Calculated properties

Compound; Symmetry; Case; Theory; Defect formation energy [eV]
Ru₄PdNi₃Si₄; #6; neutral Si monovacancy (VSi) (next to 6 Ni, 1 Pd and 2 Ru), relative to the pure elements, supercell of 24 atoms; PBEsol; 3.61